First-principles data

crystal  space group  functional  atomic volume [Å³/atom]
Cs2HfTe3  Cmcm  r2SCAN  46
Fe6 Ga6 Y1  Immm, No. 71  r2SCAN  14
Ag1 Au1 S1  P2₁/m, No. 11  r2SCAN  23
YTcSi  P4/nmm  r2SCAN  19
Sb1 Te2 Y3  Immm, No. 71  r²SCAN+rVV10  29
Lu3 Sb2 Se1  Immm, No. 71  r2SCAN  26
B10 Ni1 Y2  Pbam, No. 55  r2SCAN  10
Cu3 Ge1 Se4  I4̄2m, No. 121  r²SCAN+rVV10  21